## rhombohedral In3AlP4 (space group No. 166), (11-20) facet, film thickness 5.7 Å
PET-OMAD-S (machine-learned potential) results
surface formation energy: 0.87 J/m2

## monoclinic Sc2Zr3Ni2 (space group No. 12), (1 1 0) facet, film thickness 9.3 Å
r2SCAN+rVV10 results
remark: doubtful: it includes the strain energy of another functional's geometry
surface formation energy: 1.92 J/m2

## tetragonal Ag8Ge (space group No. 139), (1 0 0) facet, film thickness 12.9 Å
r2SCAN+SOC results
remark: doubtful: it includes the strain energy of another functional's geometry
surface formation energy: 1.02 J/m2

## hexagonal MgCu3Zn2 (space group No. 194), (10-10) facet, film thickness 3.6 Å
PET-OMat-S (machine-learned potential) results
surface formation energy: 1.26 J/m2

## monoclinic TiMoSi4 (space group No. 12), (0 0 1) facet, film thickness 14.1 Å
GGA-PBEsol results
surface formation energy: 1.44 J/m2

## hexagonal WRuB4 (space group No. 187), (11-20) facet, film thickness 4.4 Å
PET-MAD-S 1.6 (machine-learned potential) results
surface formation energy: 3.44 J/m2

## orthorhombic FeCo6Ga5 (space group No. 65), (0 1 0) facet, film thickness 12.1 Å
GGA-PBEsol results
surface formation energy: 1.63 J/m2

## L21 UNi2In, (1 1 0) facet, film thickness 9.0 Å
SevenNet-0 (machine-learned potential) results
surface formation energy: 1.04 J/m2